Computed values

Mg2PdAl (space group P6_3/mmc) by PET-MAD-S 1.6 (machine-learned potential) (remark: without LO-TO splitting) → top zone-centre optical mode 324 1/cm
TaNb2O6 (space group P4_2/mnm) by PBEsol (remark: without LO-TO splitting) → top zone-centre optical mode 821 1/cm
Nb4GeSe8 (space group F-43m) by PBEsol (remark: without LO-TO splitting) → top zone-centre optical mode 295 1/cm
Al2PN (space group Cm) by PET-MAD-S 1.6 (machine-learned potential) (remark: without LO-TO splitting) → top zone-centre optical mode 674 1/cm
Y3Ag2In (space group P4/mmm) by PBEsol (remark: without LO-TO splitting) → top zone-centre optical mode 154 1/cm
CaMg2S3 (space group Immm) by PBEsol (remark: without LO-TO splitting) → top zone-centre optical mode 326 1/cm
SrLaTeSe (space group R3m) by PBEsol (remark: without LO-TO splitting) → top zone-centre optical mode 162 1/cm
Ba2Sr4Bi3O2 (space group I4/mmm) by PBEsol (remark: without LO-TO splitting) → top zone-centre optical mode 301 1/cm
LaTlI (space group P-3m1) by SevenNet-0+D3(BJ) (machine-learned potential) (remark: without LO-TO splitting) → top zone-centre optical mode 115 1/cm
Sr2Ru3O8 (space group C2/m) by MACE-MPA-0 (machine-learned potential) (remark: without LO-TO splitting) → top zone-centre optical mode 478 1/cm
Co3AgCu3 (space group R3m) by PBEsol (remark: without LO-TO splitting) → top zone-centre optical mode 294 1/cm
Ta2WCu (space group P4/mmm) by PET-OMat-S (machine-learned potential) (remark: without LO-TO splitting) → top zone-centre optical mode 188 1/cm
SrPt2GaAl (space group I-4m2) by MACE-MPA-0 (machine-learned potential) (remark: without LO-TO splitting) → top zone-centre optical mode 241 1/cm
NbSn2S4Se2 (space group C2/m) by rVV10 (remark: without LO-TO splitting) → top zone-centre optical mode 296 1/cm
Y3ZnGa2 (space group P4/mmm) by PBEsol (remark: without LO-TO splitting) → top zone-centre optical mode 167 1/cm
Ti2HfMoC4 (space group C2/m) by PET-OMAD-S (machine-learned potential) (remark: without LO-TO splitting) → top zone-centre optical mode 708 1/cm
Rb4GaI5 (space group I4) by PBEsol (remark: without LO-TO splitting) → top zone-centre optical mode 95 1/cm
MgNi2P2 (space group I4/mmm) by MACE-MPA-0 (machine-learned potential) (remark: without LO-TO splitting) → top zone-centre optical mode 491 1/cm
Hg2Zn3SeTe4 (space group R3m) by Stillinger-Weber (force field) (remark: without LO-TO splitting) → top zone-centre optical mode 290 1/cm
TaRhCuGa (space group F-43m) by PBEsol (remark: without LO-TO splitting) → top zone-centre optical mode 188 1/cm
Ni3AuInBi (space group P3m1) by SevenNet-0 (machine-learned potential) (remark: without LO-TO splitting) → top zone-centre optical mode 178 1/cm
Ba4SbBr5 (space group C2/m) by PET-MAD-S 1.6 (machine-learned potential) (remark: without LO-TO splitting) → top zone-centre optical mode 130 1/cm
Cd2In2O5 (space group R3m) by PBEsol (remark: without LO-TO splitting) → top zone-centre optical mode 582 1/cm
PtGeTe (space group Pca2_1) by PBEsol (remark: without LO-TO splitting) → top zone-centre optical mode 235 1/cm
RbLuO2 (space group P6_3/mmc) by MACE-MPA-0 (machine-learned potential) (remark: without LO-TO splitting) → top zone-centre optical mode 532 1/cm
La2Pd6Al (space group P-3m1) by SevenNet-l3i5 (machine-learned potential) (remark: without LO-TO splitting) → top zone-centre optical mode 375 1/cm
Ti2CoCu (space group Fm-3m) by EAM (force field) (remark: without LO-TO splitting) → top zone-centre optical mode 261 1/cm
Au2Cu3 (space group Immm) by MACE-MPA-0 (machine-learned potential) (remark: without LO-TO splitting) → top zone-centre optical mode 204 1/cm
VRh (space group P2/m) by PET-OMat-S (machine-learned potential) (remark: without LO-TO splitting) → top zone-centre optical mode 281 1/cm
ScCoPdAl (space group F-43m) by SevenNet-l3i5 (machine-learned potential) (remark: without LO-TO splitting) → top zone-centre optical mode 258 1/cm
TaPtAl (space group F-43m) by PBEsol (remark: without LO-TO splitting) → top zone-centre optical mode 290 1/cm
Fr2Ni3Te4 (space group Fmmm) by PBEsol (remark: without LO-TO splitting) → top zone-centre optical mode 265 1/cm